crystal, space group, functional, D_calc [g/cm³], average nearest-neighbor distance ⟨d_NN⟩ [angstrom], lattice parameter a [angstrom], lattice constant c [angstrom], average nearest-neighbor distance around Pt (CN = 12) [angstrom]
Pt3 Ta1, P6̄m2, r2SCAN meta-GGA, 20.03, 2.763, 2.825, 9.190, 2.834